Simulation summary

HSE06-D3(BJ)//r²SCAN+rVV10 gives the reaction Al(NMe2)* + F* + HNMe2(g) → Al(NMe2)2* + HF(g) at a top Al atom (originally bonded to 2 O and 2 F) on amorphous Al2O3 with 7.2×10¹⁴ F atoms/cm² (lateral cell area of 1.11 nm²) (remark: not checked against measurements; a state may be metastable; one patch of a glass that a learned potential made; the surface is metastable, as it has a lower form) an energy of reaction for ligand uptake of 1.14 eV. RPBE//r²SCAN+rVV10 predicts that the reaction Zr(acac)* + F* + Hacac(g) → Zr(acac)2* + HF(g) at a top Zr atom (originally bonded to 6 F) on β-ZrF4 (100) surface (lateral cell area of 1.54 nm²) (remark: not checked against measurements; crowded by its periodic images) has an energy of reaction for ligand uptake of 1.22 eV. HSE06-D3(BJ)//r²SCAN+rVV10 predicts that the reaction Hf(NMe2)2* + Cl* + HNMe2(g) → Hf(NMe2)3* + HCl(g) at a top Hf atom (originally bonded to 4 O and 3 Cl) on chlorinated m-HfO2(-111) with 9.2 Cl/nm² (lateral cell area of 1.31 nm²) (remark: not checked against measurements; includes the strain of a crowded layer; may include a rearrangement of the surface) has an energy of reaction for ligand uptake of 1.46 eV. r²SCAN+rVV10 predicts that the reaction Al(CH3)2* + F* + Al(CH3)3(g) → Al(CH3)3* + AlF(CH3)2(g) at the added Al atom (originally bonded to 5 F) on α-AlF3(01-12) with one added AlF3 unit (1.92 nm² cell) (remark: not checked against measurements; a state may be metastable) has an energy of reaction for ligand uptake of 0.88 eV. HSE06-D3(BJ)//r²SCAN+rVV10 predicts that the reaction La(OiPr)* + F* + iPrOH(g) → La(OiPr)2* + HF(g) at a top La atom (originally bonded to 9 F) on (0001)-oriented LaF3 surface (lateral cell area of 1.33 nm²) (remark: not checked against measurements) has an energy of reaction for ligand uptake of 0.29 eV. HSE06-D3(BJ)//r²SCAN+rVV10 predicts that the reaction In* + CH3COOH(g) → In(CH3COO)* + H* (on O) at a top In atom (originally bonded to 5 O) on clean In2O3(111) slab with the bixbyite structure (lateral cell area of 1.78 nm²) (remark: not checked against measurements; a state may be metastable) has an energy of reaction for ligand uptake of -2.17 eV. rev-vdW-DF2//r²SCAN+rVV10 gives the reaction Ga* + F* + Sn(acac)2(g) → Ga(acac)* + SnF(acac)(g) at a top Ga atom (originally bonded to 3 F and 2 O) on fluorinated β-Ga2O3(010), θ(F) = 11.6 nm⁻² (lateral cell area of 1.37 nm²) (remark: not checked against measurements; the surface is metastable, as it has a lower form) an energy of reaction for ligand uptake of -1.13 eV. RPBE//r²SCAN+rVV10 predicts that the reaction Zr(C2H5)* + F* + C2H6(g) → Zr(C2H5)2* + HF(g) at a top Zr atom (originally bonded to already come out onto the surface, 6.4 Å from its site, and has 6 F) on fluorinated (-111) surface of monoclinic ZrO2 with 18.0 F atoms per nm² (rebuilt surface structure, A_cell = 1.33 nm²) (remark: not checked against measurements; includes a rearrangement of the surface; the surface has many rebuilt forms, and lower ones may exist; the surface is metastable, as it has a lower form) has an energy of reaction for ligand uptake of 1.66 eV. r²SCAN+rVV10 gives the reaction SnH2* + F* + H2(g) → SnH3* + HF(g) at a top Sn atom (originally bonded to 5 O and 1 F) on fluorinated rutile SnO2 (110) facet with 9.3 × 10¹⁴ F atoms/cm² (lateral cell area of 1.29 nm²) (remark: not checked against measurements; a state may be metastable; sensitive to the slab's thickness) an energy of reaction for ligand uptake of 2.26 eV. rev-vdW-DF2//r²SCAN+rVV10 predicts that the reaction Ti(acac)* + Hacac(g) → Ti(acac)2* + H* (on O) at a top Ti atom (originally bonded to 5 O) on clean anatase TiO2 (101) slab (lateral cell area of 1.55 nm²) (remark: not checked against measurements; a state may be metastable) has an energy of reaction for ligand uptake of -0.87 eV. rev-vdW-DF2//r²SCAN+rVV10 gives the reaction Y* + F* + CH4(g) → Y(CH3)* + HF(g) at a top Y atom (originally bonded to 3 O and 3 F) on fluorinated (111) facet of bixbyite Y2O3 carrying 3.1 F per square nanometre (lateral cell area of 1.94 nm²) (remark: not checked against measurements) an energy of reaction for ligand uptake of 2.98 eV. r²SCAN+rVV10 gives the reaction Hf* + F* + SiI4(g) → HfI* + SiFI3(g) at a top Hf atom (originally bonded to 6 F) on (100)-oriented HfF4 surface (lateral cell area of 1.52 nm²) (remark: not checked against measurements) an energy of reaction for ligand uptake of -0.18 eV. rev-vdW-DF2//r²SCAN+rVV10 gives the reaction Zr* + F* + Hhfac(g) → Zr(hfac)* + HF(g) at a top Zr atom (originally bonded to 6 F) on amorphous ZrF4 (lateral cell area of 1.39 nm²) (remark: not checked against measurements; one site of one small amorphous model) an energy of reaction for ligand uptake of -0.13 eV. HSE06-D3(BJ)//r²SCAN+rVV10 gives the reaction ScCl* + F* + HCl(g) → ScCl2* + HF(g) at a top Sc atom (originally bonded to 5 F) on ScF3(100) (5-fold-coordinated site) (lateral cell area of 1.62 nm²) (remark: not checked against measurements; a state may be metastable) an energy of reaction for ligand uptake of 0.34 eV. RPBE//r²SCAN+rVV10 predicts that the reaction Zn* + Hdmae(g) → Zn(dmae)* + H* (on O) (dmae = 2-dimethylaminoethoxide) at a top Zn atom (originally bonded to 3 O) on pristine wurtzite ZnO(10-10) (lateral cell area of 1.34 nm²) (remark: not checked against measurements) has an energy of reaction for ligand uptake of -0.85 eV.